[DFT-PBE] SmMnB4 [Pbam]: energy of formation = -0.57 eV/atom
[DFT-PBE] NaAu2 [Fd-3m], -0.5% biaxial strain in the (001) plane (remark: without LO-TO splitting): top optical phonon = 192 cm-1
[rSCAN] NbRu2Al [Fm-3m]: energy of formation = -0.73 eV/atom
[DFT-PBEsol] HfVSe2Te2, nanosheet, uniaxially strained by -2% along a shortest lattice vector (remark: doubtful): work function = 5.16 eV